Computed values

formula	symmetry	case	theory	remark	isotropic ⁶⁹Ga hyperfine coupling a [MHz]	axial ⁶⁹Ga hyperfine coupling b (A∥ = a + 2b) [MHz]
beta-Ga2O3	C2/m	Fe on Ga's site next to In on Ga's site, charge +1, spin 2, on the Ga site with 6 O at a mean 2.00 Å and the Ga site with 6 O at a mean 2.00 Å, about C1 symmetry, nucleus: Ga with 6 O at 1.91 to 2.13 Å, 3.03 Å from the atom with the most spin	DD-PBE0 on HSE06 geometries	the ground state is unsure; the isotropic part lacks core polarization	10.9	1.01
wurtzite GaN	-	Tc substitutional on Ga, charge +2, spin 1, about C3v symmetry, nucleus: Ga with 4 N at 1.94 to 1.96 Å, 5.53 Å from the atom with the most spin, mean of 3 alike	r²SCAN on HSE06 geometries	the isotropic part lacks core polarization; in a test radical the isotropic part was over 25% off the all-electron value	1.11	0.14
zinc-blende gallium(III) arsenide	F-43m	Ga_As–N_As, charge -1, spin 1/2, about C1 symmetry, nucleus: Ga with 3 As at 2.44 to 2.48 Å and 1 Ga at 2.50 Å, 2.5 Å from the atom with the most spin	DD-PBE0 on HSE06 geometries	the isotropic part lacks core polarization	410	50.0
zinc-blende gallium(III) phosphide	-	Cr_Ga defect, charge -2, spin 5/2, about Td symmetry, nucleus: Ga with 4 P at 2.35 to 2.36 Å, 7.72 Å from the atom with the most spin, mean of 12 alike	PBEsol on HSE06 geometries	the isotropic part lacks core polarization	4.21	0.15